First-principles data

When Y2Pa3C7 in I4/mmm is calculated with r2SCAN meta-GGA, the shear modulus is 72 GPa and the Young's modulus is 187 GPa.
When Er3Si5 deposited on InAs(110) is calculated with r2SCAN meta-GGA, the interface energy is -0.226 J/m².
When the LiOH(001)/ZrOS(100) heterojunction is calculated with r2SCAN+rVV10 with HSE06 band edges, the valence offset (film less substrate) is -3.07 eV and the conduction offset (film less substrate) is -0.363 eV.
When Fm-3m NaCl(100) on Fm-3m CaS(100), fit 2 is calculated with r2SCAN+rVV10 with HSE06 band edges, the valence offset (film less substrate) is -2.36 eV and the conduction offset (film less substrate) is 0.928 eV.